MgZnSe$_{2}$(11-20) surface in R3m, 4.1 Å thick film by HSE06@PBE => ionization energy 6.77 eV